First-principles data

sphalerite (ZnS), V_S center by DFT-r2SCAN → transition level above valence band (+2/0) 1.17 eV, transition level above valence band (0/-1) 2.51 eV, transition level above valence band (-1/-2) 2.54 eV
fergusonite LaNbO4, Cr_Nb center by r²SCAN with HSE06 band edges (remark: Its formation energy is below zero at every Fermi level, so either the crystal takes up this defect in bulk, or a competing phase that would limit it isn't listed) → transition level above valence band (+1/0) 2.49 eV, transition level below conduction band (+1/0) 2.88 eV
distorted perovskite SrHfS3, Cl_S center, 4c position, (x, y, z) = (0.48, 0.25, 0.59) by r²SCAN with HSE06 band edges → transition level above valence band (+1/0) 2.32 eV, transition level below conduction band (+1/0) 0.00 eV
triclinic Ru3Al2Si3 (P-1), Al_Ru center, Wyckoff site 2i, x = 0.37, y = 0.03, z = 0.23 by r²SCAN with HSE06 band edges (remark: further charges may be stable) → transition level above valence band (+1/0) 0.45 eV, transition level below conduction band (+1/0) 0.15 eV
SiP2O7 (P63/m), interstitial H by r²SCAN with HSE06 band edges → transition level above valence band (+1/-1) 4.68 eV, transition level below conduction band (+1/-1) 3.51 eV
K2AgAs3Se6 (No. 14), Ho-for-Ag substitution by DD-RSH-CAM (remark: further charges may be stable; 4f levels left out) → transition level above valence band (+2/0) 1.00 eV, transition level below conduction band (+2/0) 1.57 eV
orthorhombic HoCuS2 (Pnma), F_S center, 4c position, (x, y, z) = (0.3, 0.25, 0.26) by r²SCAN with HSE06 band edges (remark: 4f levels left out) → transition level above valence band (+1/-1) 2.31 eV, transition level below conduction band (+1/-1) 0.31 eV
AlN, (V_N–Hf_Al) defect complex by DFT-HSE06 → transition level above valence band (0/-1) 4.29 eV, transition level below conduction band (0/-1) 1.31 eV, transition level above valence band (-1/-2) 4.85 eV, transition level below conduction band (-1/-2) 0.75 eV